First-principles data

| Formula | Symmetry | Case | Method | Remark | Result |
|---|---|---|---|---|---|
| gas-phase reaction Hf(OMe)3(SMe) → Hf(OMe)3 + SMe | - | - | PBE0-D3(BJ) | not checked against measurements | reaction entropy at 298 K and 1 bar 166 J/(mol K) |
| β-Si₃N₄ | #176 | hafnium–hafnium defect pair (Hf_Si–Hf_Si), charge -1, spin 1/2, about C1 symmetry, nucleus: Si with 4 N at 1.68 to 1.75 Å, 3.0 Å from the atom with the most spin | PBEsol on HSE06 geometries | - | site spin magnetisation (Voronoi-cell integration) 0.072 electrons |
| hydroxylated monoclinic HfO2(-111), with 2.3 terminal OH and 2.3 bridging OH per nm² | - | one impact of a neutral 25 eV Ar atom, incident along the normal, on a line that passes 0.89 Å from O 1.8 Å below the top and 1.97 Å from O 1.3 Å below the top, slab at 0 K, depths below the host's highest atom, negative above it | r2SCAN molecular dynamics | the total energy wasn't well conserved; one trajectory, not a mean | projectile kinetic energy E_k at time 37.8 fs 2.72 eV; projectile kinetic energy E_k at time 52.5 fs 2.80 eV; projectile kinetic energy E_k at time 94.5 fs 2.88 eV; projectile kinetic energy E_k at time 111 fs 2.80 eV; projectile kinetic energy E_k at time 127.5 fs 2.91 eV; projectile kinetic energy E_k at time 160.5 fs 2.95 eV |
| rutile GeO2 | P42/mnm | Sc on Ge's site, charge 0, spin 1/2, about Cs symmetry | HSE06 | - | total spin-up minus spin-down population of the Ge atoms -0.02 electrons; total spin-up minus spin-down population of the O atoms 1.03 electrons; total spin-up minus spin-down population of the Sc atoms -0.01 electrons |
| H-terminated 4H-SiC(0001̄) (one H per top C) with 6.1 H per nm² replaced by I | - | reaction H(surface) + HI(g) → I(surface) + H2(g), 0.98 nm² supercell | rev-vdW-DF2//r2SCAN+rVV10 | r2SCAN+rVV10 missed its lab check on metals; on the hexagonally stacked one of this polytype's two terraces | integral reaction energy at this coverage, averaged from zero coverage 0.67 eV; average reaction energy from 3.1 per nm² to this coverage 1.14 eV |
| amorphous In-Ga-Zn-O (In:Ga:Zn = 1:1:4) | - | O atom (bonded to 1 In, 1 Ga and 1 Zn at 1.88 to 2.16 Å), non-defective cell, melt-quench realization 6 | LAK on r2SCAN geometries | such values missed their lab check; a learned potential made the glass | oxygen-17 quadrupolar coupling C_Q 2.69 MHz |
| the gas-phase dissociation Zr(SiMe3)(OMe)3 → Zr(OMe)3 + SiMe3 | - | - | B2GP-PLYP-D3(BJ)//ωB97X-D3(BJ) | not checked against measurements | energy required to break the bond at T = 0 K 2.61 eV |
| the reaction Ti(N(CH3)2)2Cl2* → Ti(CH3NCH2)(N(CH3)2)Cl2* + H* on Si-terminated C54-TiSi2(111) precovered with 13.9 H per nm² | - | 1.36 nm² cell | harmonic transition-state theory on optB88-vdW//rev-vdW-DF2 | the same calculation in rev-vdW-DF2 missed its lab check on clean surfaces' barriers; the surface itself rearranges; may include a further rebuilding of the surface; may be too fast, as any rise to the separated fragments isn't counted | log10 of the rate constant of the forward reaction in s⁻¹ at 200 °C -1.2; log10 of the rate constant of the forward reaction in s⁻¹ at 300 °C 1.2; log10 of the rate constant of the forward reaction in s⁻¹ at 400 °C 3.0; base-10 logarithm of the reaction probability per incident gas molecule at 300 °C, if not blocked by the layer -9.5 |
| reaction HCOOH* → HCO* + OH* on Ir(211) precovered with 1.6 hfac per nm² | - | 1.82 nm² cell, hfac: hexafluoroacetylacetonate | harmonic transition-state theory on optB88-vdW//rev-vdW-DF2 | the same calculation in rev-vdW-DF2 missed its lab check on clean surfaces' barriers; the barrier may be too high, as the path starts above the reactants' lowest state; any barrier to entering the layer is left out | base-10 logarithm of the reaction probability per incident gas molecule at 300 °C, if not blocked by the layer -0.8 |
| adsorbed tin cluster of 3 atoms on single-layer MoTe₂ | - | unreacted with the surface | rev-vdW-DF2 | the same calculation in r2SCAN+rVV10 missed its lab check | flat-lying to heaped or upright conversion energy 0.21 eV |
| bilayer of H-WSTe (Te-W-S from the bottom) on H-WSTe (S-W-Te from the bottom) in AbA BaB stacking | - | sites labeled bottom to top, uppercase for anions and lowercase for cations | HSE06 on r2SCAN+rVV10 geometries | not checked against measurements | calculated electronic band gap 1.49 eV |
| amorphous indium-zinc oxide (1:3 In:Zn) | - | O atom (neighbours Zn at 1.90 Å (which has 3 O), Zn at 1.95 Å (4 O), Zn at 2.02 Å (4 O), Zn at 2.16 Å (5 O); 2.62 Å from the defect) at an O vacancy holding one H (charge -1; as H on metal; the missing O was bonded to 2 In and 1 Zn; nearest metals Zn at 1.9 Å, In at 2.1 Å, In at 2.2 Å, Zn at 2.6 Å and Zn at 2.9 Å) | r²SCAN | such values missed their lab check; a learned potential made the glass; it may ionize in a larger cell; metals trap two of the electrons, and in HSE06 such forms are almost never as stable as charge +1 | oxygen-17 quadrupolar coupling C_Q 2.72 MHz; quadrupolar asymmetry parameter η_Q 0.38 |
| AlN(10-10), with one NH2 on each top Al and one H on each top N | - | band of the N-C stretch of CH2 bonded to C and N (mixed with the N-C stretch of CH3 bonded to N; 2 modes per cell) at the reacting site after the step N-H* + Hf(NEtMe)4 → N-Hf(NEtMe)3* + HNEtMe, 0.9 nm² cell | PBEsol | the product may have lower forms | average interatomic distance in the bonds that stretch 1.450 Å |
| InGaZnO4 | P2/m | Li on Zn's site next to Li on Zn's site, with its cations ordered, net spin 1 μB at charge +1 and 0 μB at charge 0 | DD-r2SCAN | such values missed their lab check | effective phonon energy ħΩ in charge state +1, along the +1/0 configuration coordinate 24 meV; energy released on relaxing charge state 0 from the equilibrium geometry of charge state +1 to its own 1.40 eV; HR factor, q = 0, starting at the q = +1 geometry 46; effective phonon energy ħΩ in charge state 0, along the +1/0 configuration coordinate 27 meV; emission bandwidth at 0 K for electron capture by a center of charge +1 0.46 eV |
| reaction 1/2 [Cu(Me-amd)]2(g) + 1/2 chd(g) → Cu(s) + HMe-amd(g) + 1/2 C6H6(g) | - | HMe-amd: N,N'-dimethylacetamidine, Me-amd: N,N'-dimethylacetamidinate, chd: 1,3-cyclohexadiene | optB88-vdW//rev-vdW-DF2 | this method missed its lab check, putting depositions too far uphill | electronic energy of reaction -0.74 eV; reaction free energy at 200 °C with each gas at 1 bar -1.17 eV; reaction free energy at 300 °C with each gas at 1 bar -1.26 eV; reaction free energy at 400 °C with each gas at 1 bar -1.35 eV |
| surface reaction MoOCl₄_ads → MoCl₄_ads + O_ads on Mo(110) with 5.3 × 10¹⁴ cm⁻² of preadsorbed CO | - | supercell area of 1.12 nm² | harmonic transition-state theory on optB88-vdW//rev-vdW-DF2 | the same calculation in rev-vdW-DF2 missed its lab check on clean surfaces' barriers; a pose with a barely broken bond is lower; an adsorbed state may be short-lived; it may split as it lands; the saddle has no imaginary mode on a rigid slab; the layer rearranges into a higher form than its reference, and a lower one may exist; may be too fast, as any rise to the separated fragments isn't counted; further bonds break past the saddle | log10 of the rate constant of the forward reaction in s⁻¹ at 200 °C 12.8; log10 of the rate constant of the forward reaction in s⁻¹ at 300 °C 12.7; log10 of the rate constant of the forward reaction in s⁻¹ at 400 °C 12.7 |
| otherwise adsorbate-free InN(101̄0) surface | - | reaction In(CH3)3(g) + NH2* → NH(In(CH3)2)* + CH4(g) (exchange with a surface group; the two bonds swap partners) at a surface In atom, neighbouring N atom carrying H, lateral cell area 1.61 nm² | RPBE//r2SCAN+rVV10 | not checked against measurements; other bonds change too; the surface rearranged as it relaxed | activation energy from the start of the reaction path 1.63 eV; transition state energy with respect to the isolated reactants 0.77 eV; reverse activation energy from the adsorbed products 1.56 eV |
| gas-phase dissociative electron attachment e⁻ + InF3(NHMe2) → InF2(NHMe2)⁻ + F | - | - | CCSD(T)//ωB97X-D3(BJ) | not checked against measurements | E_th (thermochemical, 0 K) 2.51 eV |
| MoS₂ | - | S knock-on, 2H stacking, PKA with 3 bonded Mo, 150-atom cell, 0 K, lattice from r2SCAN+rVV10, launched along [-0.11 -0.89 1 -0.55] (104° from a bonded neighbour), path 1.1 Å from the S atom 4.7 Å in front, one trajectory with 14.3 eV recoil energy | r²SCAN | not checked against measurements | excess potential energy ΔE_pot over the pristine lattice at the trajectory's highest-energy snapshot 11.22 eV |
| aqueous cleavage of the Si-Si bond of SiH(OSiH3)(SiH3)-SiH3 (a cluster model of silicon's native oxide) by acid hydrolysis with H3O⁺ | - | reactants plus 3 explicit H2O, etchant conc. 1 M, direct non-adduct route | LC-ωPBE-D3(BJ)/SMD//B3LYP-D4 | this method missed its lab check; probably too high, as the hydronium must stay beside the bond | maximum Gibbs energy rise from the reactants or any minimum to a later transition state at 25 °C 172.3 kJ mol⁻¹; log10 of the pseudo-first-order Eyring rate constant per bond in s⁻¹ at 25 °C and 1 mol/L etchant -17.4 |
| wurtzite GaN | #186 | manganese–tin defect pair (Mn_Ga–Sn_Ga), charge +1, spin 2, about C1 symmetry, nucleus: Mn with 4 N at 1.94 to 2.06 Å, part of the defect and with the most spin | PBEsol on HSE06 geometries | not checked against measurements | ⁵⁵Mn NQCC (eQV_zz/h) 53.4 MHz |
| wurtzite ZnO | #186 | copper atom occupying a zinc lattice site (Cu_Zn), charge state +1, 2 unpaired electrons, free-carrier scattering neglected, defect concentration 1 × 10²⁰ cm⁻³ | PBEsol (partly with r2SCAN force constants) + T-matrix and Boltzmann transport | the same calculation in r2SCAN missed its lab check on dopants that give free carriers; the defect's scattering is probably a little low; leaves out scattering by the defect's spin or reorientation; the change in the bonds probably reaches beyond the atoms calculated; from a small supercell, whose images affect the defect strongly; the longest shear waves are probably too slow; sensitive to a small gap between the defect's levels | average phonon-defect scattering rate at 0.5 THz 0.053 ns⁻¹; average phonon-defect scattering rate at 1 THz 0.83 ns⁻¹ |
| OH-terminated anatase TiO₂(001) (4.7 terminal OH nm⁻²) | - | N atom (in H3N2; bonded to H and N, and to Ti of the surface; accepting an H bond from O) of the adsorbed product of the step OH* + N2H4 → NHNH2* + H2O, coverage = 0.78/nm2 | r2SCAN+rVV10 | the real surface's full reconstruction is left out; the product may have lower forms | interatomic distance between bonded N and H atoms 1.02 Å; r(N-N) 1.41 Å; N–Ti bond length to the surface 1.97 Å; H···A contact length of the accepted hydrogen bond (D = O) 1.53 Å; vertical position with respect to the top non-H surface atom prior to adsorption 0.1 Å |
| gaseous SnH2Br2 | - | name: dibromodihydridotin | binary-encounter-Bethe (BEB) theory on G0W0 levels//ωB97X-D3(BJ) | not checked against measurements | total electron-impact ionization cross section Q_ion(100 eV) 12.2 Å²; total electron-impact ionization cross section Q_ion(200 eV) 8.92 Å²; total electron-impact ionization cross section Q_ion(500 eV) 4.91 Å²; total electron-impact ionization cross section Q_ion(1000 eV) 2.90 Å² |
| H:Si(001)-2×1 | - | band of the Sn-H stretch of SnH bonded to three Si (one mode per cell) at the reacting site before the step H* + H* → H2(g) (at neighbouring atoms of two dimers in one row (Si-H and Sn-H)), 2.4 nm² surface cell | PBEsol | not checked against measurements | IR intensity per cell with the field normal to the surface 36 km/mol |
| α-quartz SiO₂ | - | carbon–hafnium defect pair (C_Si–Hf_Si), charge +1, spin 1/2, about C1 symmetry, nucleus: Si with 4 O at 1.59 to 1.68 Å, 1.68 Å from the atom with the most spin | HSE06 | - | site spin magnetisation (Voronoi-cell integration) -0.007 electrons; s contribution to the site's PAW-sphere spin magnetisation -0.004 electrons; spin-up minus spin-down p occupation in the atom's PAW sphere -0.010 electrons; N_d↑ − N_d↓ in the atom's PAW sphere 0.001 electrons |
| gaseous GaBr3(PMe3) | - | name: tribromo(trimethylphosphine)gallium | binary-encounter-Bethe (BEB) theory on G0W0 levels//ωB97X-D3(BJ) | not checked against measurements | total electron-impact ionization cross section Q_ion(70 eV) 28.6 Å²; total electron-impact ionization cross section Q_ion(100 eV) 27.1 Å²; total electron-impact ionization cross section Q_ion(200 eV) 20.8 Å²; total electron-impact ionization cross section Q_ion(500 eV) 12.1 Å²; total electron-impact ionization cross section Q_ion(1000 eV) 7.34 Å² |
| amorphous In-Ga-Zn-O (In:Ga:Zn = 5:1:6) | - | O atom (bonded to 1 In and 3 Zn at 1.95 to 2.35 Å), non-defective cell, melt-quench realization 7 | r2SCAN with semicore states | such values missed their lab check; a learned potential made the glass | oxygen-17 quadrupolar coupling C_Q 3.76 MHz |
| amorphous In-Ga-Zn oxide (In:Ga:Zn = 1:4:1) | - | Ga atom (bonded to 4 O; 3.95 Å from the defect) at interstitial H (charge +1; as a hydroxyl; nearest metals Ga at 2.4 Å, Ga at 2.4 Å, Ga at 2.8 Å, Zn at 3.0 Å and Ga at 3.1 Å) | HSE06 on r2SCAN geometries | such values missed their lab check; a learned potential made the glass | ⁷¹Ga C_Q -18.7 MHz |
| amorphous In-Ga-Zn-O (In:Ga:Zn = 5:1:3) | - | In atom (neighbours O at 2.13, 2.18, 2.19, 2.20 and 2.60 Å; nearest metal Zn at 3.06 Å; 2.04 Å from the defect) with the most spin in its sphere at an O vacancy with one H 2.4 Å away (charge 0; as H on metal; the missing O was bonded to 2 In, 1 Ga and 1 Zn; the metals nearest to the vacant site are In at 2.0 Å, In at 2.0 Å, In at 2.6 Å, In at 3.3 Å and Ga at 3.5 Å) | LAK on r2SCAN geometries | a learned potential made the glass; the structure isn't a minimum in HSE06; it may ionize in a larger cell; this form is never the stable one in HSE06 | atomic s spin population ρ_s in the PAW sphere 0.098 electrons; on-site p spin magnetisation within the PAW radius 0.050 electrons; atomic d spin population ρ_d within the PAW radius 0.005 electrons |
| *PtF₆ → *PtF₅ + *F over Pt(111) | - | - | r2SCAN+rVV10//rev-vdW-DF2 | the same calculation in rev-vdW-DF2 missed its lab check | intrinsic activation energy of the surface step, from the adsorbed reactant 0.94 eV; apparent activation energy relative to the gas-phase reactant -3.08 eV |
| Ag(111) surface carrying 4.6 adsorbed hydrogen atoms per nm², with no termination before adsorption | - | removal of one surface atom as AgH(g), 0.86 nm² supercell | rev-vdW-DF2//r2SCAN+rVV10 | not checked against measurements; an upper bound | E_rem, lowest value among the sites found, any ligands sourced from the surface 2.93 eV |